DFT results

formula & case & method & remark & mean initial-state Zn 1s binding-energy shift (of the 30 bonded to 4 O, relative to the mean of all) [eV] & mean initial-state Zn 1s binding-energy shift (of the 6 bonded to 5 O, relative to the mean of all) [eV] \\
\hline
amorphous GaZnO_x (Ga/Zn = 1/1) & 36 Zn atoms, pristine structure from quench run 7 & DFT (r2SCAN) & not checked against measurements; a learned potential made the glass & 0.02 & -0.08 \\